DFT results

According to optB88-vdW//r2SCAN+rVV10, the reaction Mo(NtBu)2(NMe2)2 → C12H29MoN4* + H* (by C-H scission; Mo(NtBu)2(NMe2)2 = bis(tert-butylimido)bis(dimethylamido)molybdenum) on clean W(110) surface (surface cell area 1.48 nm²) (remark: r2SCAN+rVV10 missed its lab check on barriers) has an activation barrier (from the adsorbed state) of 0.47 eV and a transition-state energy (relative to the separated reactants) of -4.32 eV.
According to PBE0-D3(BJ), the gas-phase reaction Mo(C2H4)(CO)5 → Mo(CO)5 + C2H4 has a Mo-C distance to the leaving ligand in the reactant of 2.424 Å, a total Wiberg-Mayer bond order to the leaving ligand of 0.59, a Bader charge on the leaving ligand in the reactant of -0.07 e and an electronic dissociation energy to unrelaxed fragments of 152 kJ/mol.
According to HSE06 on r2SCAN geometries, an O atom (bonded to 3 In and 1 Ga at 2.06 to 2.37 Å) in amorphous In-Ga-Zn oxide (In:Ga:Zn = 1:2:1) (defect-free, quenched sample 4) (remark: such values missed their lab check; a learned potential made the glass) has a quadrupole coupling C_Q of ¹⁷O of -3.08 MHz.
According to r2SCAN+rVV10, the reaction O-H* + O-SiH2Cl* → (O)2SiH2* + HCl (later ligand exchange; following O-H* + SiH2Cl2 → O-SiH2Cl* + HCl; the grafted Si is bonded to one O of the surface) on a-InGaZnO4 with 6.9 OH/nm² (1.16 nm² supercell) (remark: not checked against measurements; may be largely strain; one patch of a glass that a learned potential made) has a reaction energy (to the separated products) of 0.50 eV, a reaction energy (to the adsorbed products, before desorption) of 0.01 eV and a desorption energy of the gaseous product of 0.49 eV.
At the r2SCAN on r2SCAN+rVV10 geometries level, a free-standing (001) film of 6 cation layers cut from monoclinic (P21/c) ZrO2 (bare) (remark: not checked against measurements) shows a surface energy (mean of both faces) of 1.58 J/m², an energy relative to the bulk monoclinic (P21/c) phase of 441.2 meV per cation and a magnitude of the difference between its faces' vacuum levels of 0.00 eV.
At the optB88-vdW//r2SCAN+rVV10 level, the reaction MoCl5 → MoCl4* + Cl* at a full inhibitor layer of butylphosphonic acid (bound by BuPO3H2 + OH* → PC4H10O3* + H2O; 3.3 per nm²) on a-HfO2 (6.7 OH/nm²) (surface cell area 1.19 nm²) (remark: not checked against measurements; an unconfirmed saddle; one patch of a glass that a learned potential made) shows a transition-state energy (relative to the separated reactants) of 0.37 eV, an activation barrier (from the adsorbed state) of 1.13 eV and a shift of the transition-state energy by the inhibitor (inhibited less uninhibited surface, each at its best site) of 2.74 eV.
According to transition-state theory on rev-vdW-DF2//r2SCAN+rVV10, tetrakis(tert-butoxo)hafnium adsorbed on a full inhibitor layer of trimethoxy(propyl)silane (bound by Si(nPr)(OMe)3 + H* → SiC5H13O2* + CH4O; 2.8 per nm²), less one molecule per cell, on a-SiO2 (4.1 OH/nm²) (cell footprint 1.45 nm², gas pressure set to 10 Pa) (remark: not checked against measurements; crowded by its periodic images; one patch of a glass that a learned potential made; the slab has a lower form; with estimated vibrations) has a log10 of the equilibrium fractional coverage by the intact molecule, ignoring reactions (250 °C) of -9.3.
According to HSE06 hybrid DFT, O interstitial in 3:2:1 (In:Ga:Zn) amorphous In-Ga-Zn oxide (at a site where it rests at charge 0 as a peroxide ion, with O bonded to Ga at 1.91 Å, In at 2.16 Å, and O bonded to Zn at 1.98 Å, Ga at 2.01 Å) (remark: a learned potential made the glass; not checked against measurements, and a related check on crystals missed; a single hole may be bound too weakly; one site in one model) has a transition level below conduction band (0/-1) of 0.36 eV, a transition level below conduction band (-1/-2) of 1.39 eV, a transition level above valence band (0/-1) of 2.11 eV and a transition level above valence band (-1/-2) of 1.07 eV.